Simulation summary

In4PAs2Sb in No. 38, neutral antimony-on-indium antisite (Sb_In) (next to 2 As and 2 Sb), 32-atom supercell, elemental reference states
functional: PET-MAD-S 1.6 (machine-learned potential)
E_form: 1.39 eV

Al3SbP2 in No. 9
functional: MACE-MPA-0+D3(BJ) (machine-learned potential)
formation energy referenced to the F-43m phases of AlP and AlSb: 34.05 meV atom⁻¹

Sn2SSe3 in No. 7, two-dimensional crystal, 1 monolayer
functional: PET-OMat-S+D3(BJ) (machine-learned potential)
cleavage energy: 0.35 J m-2

BaHgO2 in No. 166
functional: HSE06@PBE
calculated VBM–CBM gap: 3.91 eV

wurtzite BeTe in P63mc
functional: PBE+D3(BJ)
calculated largest energy gap near the Fermi level: 2.176 eV
calculated highest occupied to lowest unoccupied eigenvalue gap: 2.176 eV
expt.: BeTe (zinc blende, F-43m): band gap = 2.8 eV (300 K, indirect, optical reflection)

WSeTe in No. 164, two-dimensional crystal, 2-layer slab
functional: PBE+D3(BJ)
cleavage energy: 0.63 J m-2

alumina (Al2O3) in No. 148, (11-20) surface plane, 4.8 Å thick
functional: LDA
electron affinity: 4.01 eV
expt.: Al2O3 (amorphous): electron affinity = 3 eV

half-Heusler HfPtGe, (1 1 0) surface plane, 8.6 Å thick
functional: PBEsol
specific surface energy: 2.17 J m-2